{"formula": "CdMg3Te4", "sg": "P-43m, No. 215", "case": "Cd-site W, an ordered alloy", "xc": "HSE06", "luminescence band width at 300 K for capture of a hole by the defect with charge 0 [eV]": 0.31}
{"formula": "S3SeZn4", "sg": "P-43m, No. 215", "case": "Zn-site Cu, an ordered alloy", "xc": "DD-RSH-CAM", "remark": "this method missed its lab check on levels", "luminescence band width at 300 K for capture of a hole by the defect with charge -1 [eV]": 0.29}
{"formula": "zircon-type hafnium silicate", "case": "O-site N", "xc": "HSE06", "remark": "not checked against measurements", "emission bandwidth at 300 K for electron capture by a center of charge 0 [eV]": 0.78}